DFT results

AcCa₂PaSe₆ (space group R3); r2SCAN+rVV10; zz component of the Ac electric-field-gradient tensor in its principal axis system: 10.3 ×10²¹ V/m²; η of the EFG at Ac: 0.00; zz component of the Pa electric-field-gradient tensor in its principal axis system: -4.87 ×10²¹ V/m²; η of the EFG at Pa: 0.00